First-principles data

According to r2SCAN+rVV10, an α-In2Se3-type monolayer of Ga2S2Se (S-Ga-S-Ga-Se from the bottom) (the polar form is the one with its fourfold metal below, in the reversed form with its fourfold metal above, on the polar form's lattice) (remark: not checked against measurements) has a shortest Ga-S distance (Ga with 6 neighbors) of 2.38 Å, a longest Ga-S distance (Ga with 6 neighbors) of 2.61 Å, a Ga-S distance (Ga with 4 neighbors) of 2.19 Å and a Ga-Se distance (Ga with 4 neighbors) of 2.42 Å.